amorphous HfO2 with 6.7×10¹⁴ OH/cm², reaction [C5H13O2Si]* + MoCl5 → Cl* + [C5H13O2Si]MoCl4* at a full inhibitor layer of trimethoxy(propyl)silane (bound by Si(nPr)(OMe)3 + H* → SiC5H13O2* + CH4O; 2.5 per nm²), 1.19 nm² cell by rev-vdW-DF2//r2SCAN+rVV10 (remark: not checked against measurements; its electronic state is in doubt; one patch of a glass that a learned potential made) -> ΔE, separated reactants → adsorbed products 0.68 eV